First-principles data

Ca2AlTaO6 (calcium aluminum tantalum oxide) [C2/m] by r2SCAN meta-GGA -> electron mass (along b) 0.71 m_e, electron mass (at 4° from c) 1.1 m_e, electron mass (at 4° from the normal to the bc plane) 3.9 m_e
PdGaSn [F-43m], 119Sn Mössbauer spectrum by r2SCAN meta-GGA -> isomer shift against CaSnO3 or SnO2 (Sn) 1.97 mm/s, quadrupole splitting (Sn) 0.00 mm/s